Simulation summary

We ran MACE-MPA-0 (machine-learned potential) on the silver nickel sulfide AgNiS2 (space group No. 194) and found that its mean atomic volume is 17.9 Å3/atom. We ran r²SCAN+D3(BJ)-ATM on C14H4O12 (space group No. 2) and found that its mh* (harmonic average over directions) is 1.789 m_0. When Y4CGa2 (space group No. 139) is calculated with HSE, the mean atomic volume is 24.1 Å3/atom. When PtSiCSn (space group No. 25) is calculated with TPSS (remark: doubtful: it includes the strain energy of another functional's geometry), the formation energy from the elements is 0.17 eV atom⁻¹. We ran GGA-PBEsol on CdZnGeSe4 (space group No. 82) (-4.5% (001) biaxial strain) and found that its average electron effective mass is 0.11 m_0. We ran HSE12 on ordered PtGe0.5Sn0.5 (space group No. 38) and found that its theoretical band gap Eg is 0.00 eV. When CaYAg2Ga4 (space group Amm2) (-4.5% uniaxial strain along [100]) is calculated with LAK, the theoretical band gap Eg is 0.00 eV. We ran PET-OMat-S (machine-learned potential) on CsInTe (space group Cmcm) and found that its mean atomic volume is 44.5 Å3/atom. When Ni3Cd intermetallic (space group No. 139) (cell parameters taken from Ni3Ga) is calculated with r²SCAN, the near-Fermi-level density of states (DOS, window half-width ≈ 0.2 eV) is 1.000 states/eV per atom, the mean magnitude of the group velocity on the Fermi surface is 2.305 10⁵ m/s, the electron spin polarization in an energy window around EF is -70.27 %, the Hill-averaged shear modulus GH is 75.30 GPa, the VRH Young's modulus is 208.7 GPa and the elastic stiffness constant C11 is 365.6 GPa. When Zr2Se5S (space group Pm) is calculated with GAM, the theoretical lowest direct band-gap energy E_dir is 0.748 eV. When MgSc2Zr intermetallic (space group No. 123) is calculated with r²SCAN+rVV10 (remark: doubtful: it includes the strain energy of another functional's geometry), the formation energy from the elements is -0.05 eV atom⁻¹. When the potassium cobalt oxide KCoO2 (space group No. 166) is calculated with GGA-PBEsol, the average electron effective mass is 1.26 m_0.